DFT results

Within PET-OMAD-S (machine-learned potential), Al₂N₄ScY (#47) (remark: doubtful: the cell and its end members may not have kept one structure) is found to have an energy of mixing from YSc3N4 and YAl3N4 in the Pmmm structure of 145.6 meV/atom.